Pd₂BeSi (space group #4), spin-orbit: if heavy
functional: isotropic Eliashberg theory in r2SCAN
isotropic Migdal–Eliashberg critical temperature: 0.0 K

CoMoTe4 (space group P63/mmc), spin-orbit: if heavy
functional: Eliashberg theory (on r2SCAN's linear response, with PBEsol's spin-orbit correction)
isotropic Migdal–Eliashberg critical temperature: 3.9 K
Tc (anisotropic Eliashberg, r2SCAN, any SOC correction included): 3.8 K
dimensionless e-ph coupling constant: 0.85
Allen-Dynes logarithmic average frequency ωln (r2SCAN, any SOC correction included): 8.3 meV
electronic heat capacity coefficient calculated with r2SCAN, after any correction for spin-orbit interaction: 8.09 mJ/(mol K²)
intrinsic London penetration depth from r²SCAN, with any correction for spin-orbit coupling: 126 nm

rock-salt ScSe (space group Fm-3m), spin-orbit: if heavy
functional: isotropic Eliashberg theory in r2SCAN
isotropic Migdal–Eliashberg critical temperature: 10.2 K

cubic ReO₃
functional: isotropic Eliashberg theory in PBEsol
isotropic Migdal–Eliashberg critical temperature: 0.0 K